an O vacancy near the interface of GeO2 on Ge(001), 4.8 Å into the amorphous GeO2 from interface 1, at a site bonded to 2 Ge by HSE06 (remark: one site in one model; one charge is only metastable; not converged with the cell's size; this method missed its lab check) => transition level above valence band of Ge (+2/+1) -1.34 eV, transition level below conduction band of Ge (+2/+1) 2.01 eV, transition level above valence band of amorphous GeO2 (+2/+1) 2.07 eV, transition level below conduction band of amorphous GeO2 (+2/+1) 3.12 eV